{"formula": "In₄N₂PAs", "sg": "I4̄, tetragonal", "case": "(001) biaxial strain, ε = +3%", "xc": "vdW-DF2", "mean atomic volume [A^3/atom]": 23}